DFT results

With rVV10, we obtain for monoclinic HfTiS2Se2 [P2/m, no. 10] an arithmetic mean of the Voigt and Reuss shear moduli of 23.64 GPa, a modulus of elasticity (Hill average) of 58.65 GPa and a Poisson's ratio from the Hill-averaged bulk and shear moduli of 0.240. Calculations on the neutral Ga self-interstitial (Ga_i) in monoclinic Ga8Al3 [C2/m, no. 12] (44-atom cell, Ga-rich) with DFT (PBEsol) (remark: doubtful) yield a defect formation enthalpy ΔH_f of 0.8 eV. Calculations on the (11-20) surface of ZrTiB4 [P6/mmm] (6.2 Å film) with SevenNet-l3i5 (machine-learned potential) yield a surface energy σ of 2.7 J/m^2. Calculations on the (100) tetragonal YZnSn2 surface [P4/nmm, no. 129] (6.5 Å film) with DFT (PBEsol) yield a surface energy σ of 1.1 J/m^2. Calculations on a neutral Cu-on-S antisite defect (CuS) in hexagonal KCuS [P63/mmc, no. 194] (24-atom cell) with r²SCAN+D3(BJ) yield a calculated largest energy gap near the Fermi level of 0.296 eV and a calculated energy gap between occupied and unoccupied states of 0.000 eV. Calculations on ScNbO4 [Cmcm] with DFT (PBEsol) yield a direction-averaged hole mass m_h (harmonic mean) of 1.778 m₀ and a median optical excitation energy of 7.389 eV. Calculations on hexagonal LaMn6Sn4Ge2 [P6/mmm, no. 191] with r2SCAN meta-GGA yield an electronic DOS in a window of about ±0.4 eV centered on the Fermi energy of 0.644 states/eV per atom, a spin polarisation near the Fermi level of -39.12 % and a max. atomic spin moment m_s of 3.872 μ_B. With HSE12s, we obtain for the (11-20) trigonal RaPbTeO6 surface [P312, no. 149] (11.0 Å film) a conduction band minimum below the vacuum level of 4.8 eV. With r2SCAN meta-GGA, we obtain for Al substituting for Pt (AlPt) (next to 6 Se) in a sheet of Pt2SSe3 (1 in 12) (remark: doubtful) an E_vac − E_F of 6.2 eV. With DFT (PBEsol), we obtain for trigonal Ba3SrNb2O9 [P-3m1, no. 164] a formation energy from the elements of -3.0 eV per atom. Calculations on Nb substituting for Ta (NbTa) (site 2 of 2) in monoclinic HfZrTa2Se8 [Cm, no. 8] (1 in 4) with r²SCAN+rVV10 yield an electronic DOS in a window of about ±0.4 eV centered on the Fermi energy of 0.399 states/eV per atom. With r²SCAN+rVV10, we obtain for the (100) tetragonal NbPd4 surface [I4/m, no. 87] (6.2 Å film) an electronic DOS in a window of about ±0.2 eV centered on the Fermi energy of 0.837 states/eV per atom.